First-principles data

Formula; System; Functional; Remark; Decadic logarithm of the uptake rate ratio r(Ru(0001))/r(AlN) at 150 °C; Decadic logarithm of the uptake rate ratio r(Ru(0001))/r(AlN) at 250 °C; Decadic logarithm of the uptake rate ratio r(Ru(0001))/r(AlN) at 350 °C
bare Ru(0001) versus AlN(0001), with NH2 on three in four of the top Al atoms and NH3 on the rest; "initial uptake of bis(ethylcyclopentadienyl)ruthenium after the inhibitor (dimethylamino)trimethylsilane (100 Pa; a full layer wherever it stays), precursor at 10 Pa"; transition-state theory on rev-vdW-DF2//r2SCAN+rVV10 (no better than guessing on published processes); "this method missed its lab check on sticking probabilities; first steps on ideal surfaces, not a film's selectivity; this approach missed its lab check on selectivity; uptake on AlN may be too low; uptake on Ru(0001) is rough"; 30.1; 24.1; 19.9